NbHfN (P4/nmm) by DFT-PBEsol -> magnetic moment 0.0 μ_B/atom
Zn₃Ir₂La₃ (Cmcm) by r2SCAN+rVV10 -> magnetic moment 0.0 μ_B/atom
Dy2Cr2C3 (C2/m) by DFT (r2SCAN) (remark: 4f moments left out) -> magnetic moment 0.0 μ_B/atom
Ta2Se9 (P-1) by r2SCAN+rVV10 -> magnetic moment 0.0 μ_B/atom
Nb₃AlN₄ (Pm3̄m) by DFT (r2SCAN) -> magnetic moment 0.0 μ_B/atom
Ni₃NaO₆ (C2/m) by DFT (r2SCAN) (remark: the magnetic order is undecided) -> magnetic moment 0.0 μ_B/atom
SrPd2Zn9 (I41/amd) by DFT (r2SCAN) -> magnetic moment 0.0 μ_B/atom
Ca2Y2Al4O11 (Cm) by DFT (r2SCAN) -> magnetic moment 0.0 μ_B/atom
SnIn₂Se (I4̄2d) by HSEsol -> magnetic moment 0.0 μ_B/atom
Sc5Ti3N8 (R-3m) by DFT (r2SCAN) -> magnetic moment 0.0 μ_B/atom
ScGeSi (Cmcm) by DFT (r2SCAN) -> magnetic moment 0.0 μ_B/atom
Be₄NaP₃ (R3̄m) by hybrid DFT (HSE06) -> magnetic moment 0.0 μ_B/atom
CdSr₃O₄ (Pm3̄m) by r2SCANh -> magnetic moment 0.0 μ_B/atom
InLa₂O (Cmcm) by DFT (r2SCAN) (remark: the magnetic order is undecided) -> magnetic moment 0.1 μ_B/atom
CdIn2GeAs4 (I-4) by r2SCAN+rVV10 -> magnetic moment 0.0 μ_B/atom
Zn₂Ag₂La₃Si₄ (Immm) by DFT (r2SCAN) -> magnetic moment 0.0 μ_B/atom
NiAs-type IrSb by r2SCAN+rVV10 -> magnetic moment 0.0 μ_B/atom
Tb₃As₂S (Immm) by r2SCAN+rVV10 (remark: 4f moments left out) -> magnetic moment 0.0 μ_B/atom
Ga₅Rh₃La₂ (Ibam) by DFT (r2SCAN) -> magnetic moment 0.0 μ_B/atom
Ra₄OF₆ (P4₂/nmc) by DFT (r2SCAN) -> magnetic moment 0.0 μ_B/atom
InAu₈Ag₂ (C2/m) by DFT (r2SCAN) -> magnetic moment 0.0 μ_B/atom
TaSmN₂ (P6₃/mmc) by DFT (r2SCAN) (remark: 4f moments left out) -> magnetic moment 0.0 μ_B/atom
Ga₂Co₃Y (P6/mmm) by DFT (r2SCAN) -> magnetic moment 0.0 μ_B/atom
BaAg3Al2 (Cmcm) by r2SCAN+rVV10 -> magnetic moment 0.0 μ_B/atom
Re₄As₅S₄ (F4̄3m) by DFT (r2SCAN) -> magnetic moment 0.0 μ_B/atom
TiMgNd₂O₆ (P2₁/c) by DFT (r2SCAN) (remark: 4f moments left out) -> magnetic moment 0.0 μ_B/atom
SrTiP₂O₈ (C2/c) by hybrid DFT (HSE06) -> magnetic moment 0.0 μ_B/atom
Ti₃Si₂ (P4/mbm) by DFT (r2SCAN) -> magnetic moment 0.0 μ_B/atom
TiLi₂Cs₂O₄ (P1̄) by DFT (r2SCAN) -> magnetic moment 0.0 μ_B/atom
In₃AsP₂ (Cc) by r2SCAN+rVV10 -> magnetic moment 0.0 μ_B/atom
orthorhombic ScLaO₃ (Pnma) by r2SCAN+rVV10 -> magnetic moment 0.0 μ_B/atom
GaRh₃Zr₃ (Cmcm) by DFT (r2SCAN) -> magnetic moment 0.0 μ_B/atom